compound & space group & case & method & result \\
\hline
Zn$_6$S$_5$Te & #8 & uniaxially strained by +1% along [100] & Stillinger-Weber (force field) & strain energy 0.548 meV per atom; stress along the uniaxial loading direction (positive for tension) 0.828 GPa \\
HfZrTi$_2$O$_8$ & #6 & uniaxially strained by +2% along [001], zero transverse strain & MACE-MPA-0+D3(BJ) (machine-learned potential) & strain energy 3.167 meV per atom; stress along the uniaxial loading direction (positive for tension) 2.640 GPa \\
TiIrSi & #62 & uniaxially strained by +3.6% along [010] & SevenNet-0 (machine-learned potential) & strain energy 3.937 meV per atom; stress along the uniaxial loading direction (positive for tension) 2.591 GPa \\
orthorhombic tridymite (silica) & #20 & +1.5% equibiaxial strain in (001), other strain components zero & non-SCC DFTB (tight binding) & strain energy 1.478 meV per atom; average of the two in-plane principal stresses (tension taken as positive) 1.144 GPa \\